DFT results

According to r2SCAN ΔSCF on HSE06 geometries, a Si atom (bonded to 4 Si at 2.34 to 2.36 Å; 3.0 Å from the defect's centre; 6.5 Å into the Si from the interface) at interstitial H (charge +1; 7.0 Å into the Si from the interface) in a stack of SiO2 on Si(001) (remark: atoms' shifts narrowly missed their lab check; one small model of the interface; the frozen core made Si's shifts 12% too large in test molecules) has a Si 2p BE shift vs. the same atom without the defect of 0.42 eV.